Computed values

Zn2TeSe (P-4m2), (100) surface by r2SCAN → surface energy 0.34 J/m²